Simulation summary

[HISS] AlCu2Ag (space group Pmmn), (100) facet, 12.9 Å film: calculated electronic band gap = 0.00 eV